Crystal  System  Functional  Remark  Hill bulk modulus, BH [GPa]  Polycrystalline shear modulus in the Hill approximation [GPa]
Hf0.5Zr0.5O2:Se in the polar Pca21 orthorhombic phase, 1.56% anion-site substitution  0 GPa, Hf16Zr16O63Se quasirandom supercell, single configuration  r2SCAN+rVV10  not checked against measurements  216  109